DFT results

## monoclinic Ir$_2$Ga$_9$ (Pc), Si substitutional on Ga (site 4 of 9), 1 in 36
HSE03 results
density of states within about 0.4 eV of the Fermi level: 0.186 states/eV per atom